Computed values

DFT (PBEsol) run on BiTlS2 (R-3m, #166) (remark: doubtful: the gap is so narrow that the bands may be crossed or inverted) finished: theoretical direct band gap = 0.086 eV [experiment: band gap 0.4 eV]
DFT (PBEsol) run on AgCl, (001) surface slab, approximately 11 Å thick finished: theoretical direct band gap = 2.147 eV